Calculated properties

crystal	space group	system	method	remark	result
Ru(0001)-(2×2) with 0.25 ML of O in hcp sites	-	Ga atom (bonded to 3 C, and to O of the surface) of intact adsorbed GaMe3, adsorbate coverage of 0.99 per nm²	r²SCAN ΔSCF on r²SCAN+rVV10 geometries	not checked against measurements; at best metastable, as a reacted form is lower	core-level Ga 2p3/2 binding-energy shift (relative to Ga bonded to 3 C in gaseous GaMe3, after adding the adsorbate-free surface's work function) -1.99 eV; initial-state part of the Ga 2p3/2 shift (relative to Ga bonded to 3 C in gaseous GaMe3, after adding the adsorbate-free surface's work function) 0.07 eV; final-state (screening) part of the Ga 2p3/2 shift (relative to Ga bonded to 3 C in gaseous GaMe3, after adding the adsorbate-free surface's work function) -2.06 eV
rutile TiO2	P42/mnm	Sb on Ti's site	DD-RSH-CAM	-	distance from the Sb atom to its nearest neighbour, O (charge +1) 1.96 Å; displacement of the Sb atom from the lattice site (charge +1) 0.00 Å; distance from the Sb atom to its nearest neighbour, O (charge 0) 1.95 Å; displacement of the Sb atom from the lattice site (charge 0) 0.03 Å
atomic oxygen adsorbed on Si-terminated Mo3Si(110)	-	-	rev-vdW-DF2	-	net Bader charge on the adsorbate -1.35 e; work function change on adsorption (one adsorbate per 1.35 nm²) 0.10 eV; highest harmonic wavenumber of the adsorbate 597 cm-1
gas-phase dissociative ionization e⁻ + ZrCl(OMe) → Zr(OMe)⁺ + Cl + 2 e⁻	-	-	ωB97M-V//ωB97X-D3(BJ)	not checked against measurements; a ground state's spin is unsure	thermochemical threshold energy at 0 K 11.09 eV
amorphous In-Zn-O with In:Zn = 1:5	-	O atom (bonded to 3 In and 1 Zn; to 3 In and 2 Zn without the defect; 2.82 Å from the defect) at interstitial H (charge -1; as a hydroxyl; nearest metals Zn at 2.4 Å, Zn at 2.5 Å, Zn at 2.5 Å, Zn at 2.5 Å and Zn at 2.6 Å)	r2SCAN	such values missed their lab check; a learned potential made the glass; it may ionize in a larger cell; metals trap two of the electrons, and in HSE06 such forms are almost never as stable as charge +1	quadrupole coupling C_Q of ¹⁷O -1.76 MHz; field-gradient asymmetry η 0.27
O-site vacancy in 2:1 Ga:Zn amorphous oxide (cation atomic ratio)	-	168-atom cell, configuration 6, Fermi energy at the conduction band edge, ½O2 reference	r2SCAN	a learned potential made the glass; not checked against measurements; corrected for the glass's own relaxation	formation energy at the most stable site (charge 0) 2.73 eV
Ni–Cu pair (neutral atoms, isolated)	-	lowest electronic state found, relative to the separated-atom limit	scalar-relativistic PBE0	not checked against measurements	interaction energy (0.25 Å apart) 8541.1 eV; interaction energy (0.3 Å apart) 5530.5 eV; interaction energy (0.35 Å apart) 3788.6 eV; interaction energy (0.4 Å apart) 2572.1 eV; interaction energy (0.45 Å apart) 1757.3 eV; interaction energy (0.5 Å apart) 1231.3 eV
Rh	Fm-3m	Zn on Rh's site	PBEsol	this method missed its lab check	isotropic principal value of the elastic dipole (positive if it expands the crystal) -0.3 eV
HfSiSe	P4/nmm	after r2SCAN structural relaxation	r2SCAN	-	product ρλ of resistivity and mean free path (constant mean free path, along a) 22.5 ×10⁻¹⁶ Ω m²; product ρλ of resistivity and mean free path (constant mean free path, along c) 155 ×10⁻¹⁶ Ω m²; product ρλ of resistivity and mean free path (constant mean free path, from the conductivity's mean over directions) 31.5 ×10⁻¹⁶ Ω m²
OH-covered a-InGaZnO4 with 6.9 OH nm⁻²	-	reaction O-GaMe2* + H2O → O-GaMe(OH)* + CH4 (co-reactant's ligand exchange; following O-H* + GaMe3 → O-GaMe2* + CH4; the grafted Ga is bonded to two O of the surface), A = 1.16 nm² per surface cell	r²SCAN+rVV10	one patch of a glass that a learned potential made; other bonds change too	length of the new Ga-O bond in the product 1.95 Å
OH-covered a-SiO2 with 4.1 OH nm⁻²	-	reaction O-H* + (O)2WCl3* → (O)3WCl2* + HCl (later ligand exchange; following O-H* + WCl5 → O-WCl4* + HCl and then O-H* + O-WCl4* → (O)2WCl3* + HCl; the grafted W is bonded to two O of the surface), A = 1.45 nm² per surface cell	transition-state theory on HSE06-D3(BJ)//r²SCAN+rVV10	r2SCAN+rVV10 missed its lab check on barriers; may be largely strain; one patch of a glass that a learned potential made	log10 of the rate constant of crossing the barrier in s⁻¹ (100 °C) -3.7; log10 of the rate constant of crossing the barrier in s⁻¹ (200 °C) -0.3; log10 of the rate constant of crossing the barrier in s⁻¹ (300 °C) 1.9; log10 of the rate constant of crossing the barrier in s⁻¹ (400 °C) 3.4
As on Ga's site near the interface of Al2O3 on As-terminated In0.5Ga0.5As(001)	-	2.2 Å into the In0.5Ga0.5As from interface 2, the lower As-terminated (001) face of In0.5Ga0.5As against Al2O3, at a site bonded to 4 As	HSE06	one site in one model; this method missed its lab check; includes rebonding	vertical level above valence band of In0.5Ga0.5As (charge +1 to 0) 0.58 eV; relaxation energy after the vertical transition (charge +1 to 0) 0.29 eV; vertical level above valence band of In0.5Ga0.5As (charge 0 to +1) -0.02 eV; relaxation energy after the vertical transition (charge 0 to +1) 0.31 eV; mass-weighted displacement ΔQ between the charge states (+1/0) 5.4 amu^½ Å